We ran vdW-DF-cx on Co3NiH4 (Pm-3m) (remark: doubtful: it includes the strain energy of another functional's geometry) and found that its energy of mixing from NiH and CoH in the Fm-3m structure is 32.18 meV/atom.